Calculated properties

HSE run on La4NiSe3 (P2/c) finished: computed band-gap energy = 0.0 eV
r²SCAN run on TiCrAl6 (P4/mmm) finished: resistivity–mean free path product along the worst axis = 21.1 ×10⁻¹⁶ Ω m², spin polarisation of the current = -45 %
r²SCAN+rVV10 run on C20H38N2O8 (P-1) finished: enthalpy of formation = -0.3 eV per atom
r²SCAN run on Y(OH)Se (P2_1/m) finished: Pugh's ductility index (B/G) = 2.26, speed of sound (longitudinal) = 4.81 km/s, transverse acoustic velocity = 2.54 km/s, mean sound velocity vm = 2.84 km/s, Debye temperature TD = 330 K, amorphous limit of the lattice thermal conductivity = 0.84 W m⁻¹ K⁻¹
r²SCAN run on IrZnGe2 (Cmcm) finished: enthalpy of formation = -0.2 eV per atom
r²SCAN+rVV10 shifted to the HSE06 gap run on SrSn2Se3 (P-3m1) finished: long-wavelength limit of the optical refractive index n∞ = 3.49, ε∞ = 12.2, optical constant n at 589 nm = 4.47, birefringence in the long-wavelength limit = 0.128, Δn at 589 nm = 0.805, direct absorption onset at α = 1 μm⁻¹ = 1.30 eV
r²SCAN run on LaLuO2 (R-3m) finished: plasma frequency ωp = 3.24 eV, vF,rms = 6.15 ×10⁵ m/s, ρλ = 30.3 ×10⁻¹⁶ Ω m², smallest intraband plasma frequency = 1.53 eV, largest principal plasma frequency = 3.81 eV, ρλ along the most favorable axis = 22.0 ×10⁻¹⁶ Ω m²
r²SCAN+rVV10 run on CoCrSe2 (Pmm2) finished: plasma frequency ωp = 1.50 eV, vF,rms = 2.60 ×10⁵ m/s, ρλ = 60.3 ×10⁻¹⁶ Ω m², smallest intraband plasma frequency = 0.07 eV, largest principal plasma frequency = 1.90 eV, ρλ along the most favorable axis = 37.9 ×10⁻¹⁶ Ω m²